DFT results

When a magnesium-site vacancy (V_Mg) in antiperovskite BiMg3N (at the chemical potential limit most favorable to the defect) is calculated with r2SCAN with HSE06 band edges, the formation energy with Fermi level in mid gap is 1.34 eV.